Calculated properties

intermetallic Y3Pt2Ni3 in No. 189 by DFT-LDA -> ΔHf -0.72 eV/atom
Fe2BiNbO6 in R3 by optB88-vdW (remark: doubtful: it includes the strain energy of another functional's geometry) -> ΔHf -1.81 eV/atom